DFT results

DFT-LDA gives trigonal ScAl₃N₄ in #156 (on the lattice of GaAl3N4) a hole effective mass m_h* harmonically averaged over directions of 1.207 m₀.

LDA (VWN) predicts that Pd4Se in P-421c has an electronic density of states near the Fermi level (within about 0.2 eV) of 0.477 states/eV per atom.